Computed values

Substitutional strontium on the barium site (Sr_Ba) (12-fold site) in BaGe3 (I4/mmm, #139) (site fraction 1/8) was studied in HSE06, where its density of states within about 0.4 eV of the Fermi energy equals 0.341 states/eV per atom.
The (100) surface of Cs2GeF2Cl4 (I4/mmm) (7.0 Å film) was studied in PBEsol, where its EA equals 3.45 eV.
Sr4Mn3ReSi4 (I-42m) was studied in PET-OMat-S (machine-learned potential), where its Voigt–Reuss–Hill shear modulus equals 30.10 GPa, its E_VRH equals 74.48 GPa, its max. Γ phonon freq. (computed cell) equals 369.3 1/cm, its Poisson's ratio νH in the Hill approximation equals 0.237, its longitudinal wave velocity of the polycrystalline aggregate equals 4.301 km s⁻¹ and its vt (polycrystal) equals 2.525 km s⁻¹.
Within r2SCAN, the (001) surface of ordered Ge0.5Si0.5O2 (P2_1/c, #14) (t_film = 9.4 Å) is found to have an ionization potential (IP) of 7.48 eV.
Within r2SCAN-L, NbSe2IBr (P-1) (remark: doubtful) is found to have a mh* (harmonic average over directions) of 1.617 m0.
Substitutional germanium on the copper site (Ge_Cu) in hexagonal delafossite YCuO2 (site fraction 1/8) was studied in PBEsol, where its net spin magnetization integrated over the cell equals 0.975 μB and its largest single-site spin moment (m_max) equals 0.111 μB.
Substitutional silver on the magnesium site (Ag_Mg) in MgAl2O4 (Cmcm, #63) (site fraction 1/10) was studied in r2SCAN, where its net spin magnetization integrated over the cell equals 1 μB and its largest single-site spin moment (m_max) equals 0.452 μB.
Sr substituting for Cs in CsCaHF2 (P4/mmm) (1 in 8) was studied in PBEsol (remark: doubtful: the moment doesn't fit the electron count, so bands are partly filled on this k-mesh), where its net spin magnetization integrated over the cell equals 0.844 μB and its largest single-site spin moment (m_max) equals 0.047 μB.
CdPb5S6 (C2/m, #12) was studied in PBEsol (remark: doubtful), where its static dielectric constant equals 98.8.
The (110) surface of GaSn2Sb (I-42d, #122) (t_film = 6.7 Å) was studied in MS-B86bl, where its density of states within about 0.2 eV of the Fermi energy equals 0.254 states/eV per atom.
Substitutional tin on the gallium site (Sn_Ga) (site 1 of 2) in SrGa4O7 (C2/c, #15) (site fraction 1/8) was studied in HSE06 (remark: doubtful: it includes the strain energy of another functional's geometry), where its ΔE_sub equals 2.98 eV.
The (11-20) surface of Sr2Ag2PBi (P3m1, #156) (t_film = 6.9 Å) was studied in HSE06, where its calculated Eg (direct) equals 1.552 eV.
A neutral sulfur monovacancy (V_S) in a sheet of ordered GaTe0.5S0.5 (supercell size: 48 atoms) was studied in PBEsol (remark: doubtful), where its EA equals 4.12 eV.
Si substituting for Ru in RuB2 (Pmmn) (25% Si) was studied in PBEsol, where its density of states within about 0.4 eV of the Fermi energy equals 0.331 states/eV per atom.
Within HSE06, MgScHf (P4/nmm) is found to have a calculated band gap of 0.00 eV.
The (100) surface of In3Al2AsSb4 (C2, #5) (t_film = 5.0 Å) was studied in PBEsol, where its ionization potential (IP) equals 4.68 eV.
Within r2SCAN, substitutional manganese on the copper site (Mn_Cu) in 3R β-CuCNS (site fraction 1/8) is found to have a ΔE_sub of 0.62 eV.
Within r2SCAN, the (10-10) surface of CaY2Ag6 (P6/mmm, #191) (t_film = 14.0 Å) is found to have an E_surf of 1.09 J m⁻².
Within OFR2, substitutional tantalum on the zirconium site (Ta_Zr) (13-fold site) in Zr4MoIn3 (P4/mmm, #123) (site fraction 1/16) is found to have a density of states within about 0.4 eV of the Fermi energy of 0.643 states/eV per atom.
Within r2SCAN, the (010) surface of RbK2Cl3 (Immm, #71) (t_film = 6.4 Å) is found to have an ionization potential (IP) of 6.40 eV.
Within PBEsol, the (11-20) surface of CaYRh4Sn2 (P-6m2, #187) (t_film = 4.4 Å) is found to have an E_surf of 1.37 J m⁻².
Ag5Sn (C2/m) was studied in TPSS, where its cell volume per atom equals 18.0 Å³/atom.
A neutral Nb-on-Ti antisite (next to 6 Al, 2 Nb and 6 Ti) in Ti3Nb2Al2 (R-3m) (28-atom cell, from the pure elements) was studied in LAK (remark: doubtful: it includes the strain energy of another functional's geometry), where its formation energy equals 0.14 eV.
The (001) surface of NbW (P4/nmm, #129) (t_film = 12.9 Å) was studied in r2SCAN+SOC, where its E_surf equals 3.01 J m⁻².